Simulation summary

At the HSE06 level, H interstitial near the Si(001) interface with Si4O5N2 (d = 0.5 Å into Si from interface 2, N-bonded (1) for q = +1, Si-bonded (1) for q = -1) (remark: one site in one model; a metastable level; this method missed its lab check) shows a Fermi energy relative to the Si VBM at which charge states 0 and -1 are equally stable of 0.70 eV, a depth of the (0/-1) transition level below the Si conduction band edge of 0.42 eV, an Et − Ev (0/-1), a-Si4O5N2 of 2.92 eV and a (0/-1) charge transition level below the CBM of amorphous Si4O5N2 of 3.09 eV. At the HSE06 level, a Si dangling bond backed by two O and one Si near the SiO2/Si(110) interface (a-SiO2 side of interface 1, d = 1.4 Å) (remark: one site in one model; one charge is only metastable; this method missed its lab check) shows a Fermi energy relative to the Si VBM at which charge states 0 and -1 are equally stable of 1.54 eV. At the r2SCAN level, a •N=Si2 center near the interface of Si3N4 on Si(001) (a-Si3N4 side of interface 2, d = 0.1 Å) (remark: one site in one model; the glass itself may hold the carrier; the same calculation in HSE06 missed its lab check) shows a Fermi energy relative to the Si VBM at which charge states 0 and -1 are equally stable of 0.00 eV. At the HSE06 level, H interstitial near the Si(001) interface with HfO2 (0.9 Å into the Si from interface 1, the upper (001) face of Si against HfO2, bonded to 1 O at charge +1, bonded to 1 Si at charge -1) (remark: one site in one model; one charge is only metastable; its depth differs with its charge; this method missed its lab check) shows a Fermi energy relative to the Si VBM at which charge states +1 and 0 are equally stable of 1.62 eV, a depth of the (+1/0) transition level below the Si conduction band edge of -0.49 eV, an Et − Ev (+1/0), a-HfO2 of 3.80 eV and a (+1/0) charge transition level below the CBM of amorphous HfO2 of 1.75 eV. According to HISS, interstitial H near the interface of Hf0.5Zr0.5O2/SiO2 on Si(001) (1.5 Å into the amorphous Hf0.5Zr0.5O2 from interface 3, the second interface of SiO2 with Hf0.5Zr0.5O2, bonded to 1 O at charge +1, bonded to 1 Hf at charge -1) (remark: one site in one model; the same calculation in HSE06 missed its lab check) has a Fermi energy relative to the Si VBM at which charge states +1 and -1 are equally stable of 1.02 eV. According to HISS, H_i near the interfaces of HfO2 with a SiO2 interlayer on Si(001) (0.2 Å into the amorphous SiO2 film, measured from interface 1 (top (001) surface of Si in contact with SiO2), bonds to Si: 2 at charge +1, 1 at charge -1) (remark: one site in one model; its depth differs with its charge; the same calculation in HSE06 missed its lab check) has a Fermi energy relative to the Si VBM at which charge states +1 and -1 are equally stable of 0.96 eV. At the HSE06 level, a near-interface O vacancy with incorporated H in the Al2O3/Si(001) stack (0.2 Å into the amorphous Al2O3 from interface 1, the upper (001) face of Si against Al2O3) (remark: one site in one model; a metastable level; this method missed its lab check) shows a Fermi energy relative to the Si VBM at which charge states +1 and 0 are equally stable of 1.07 eV.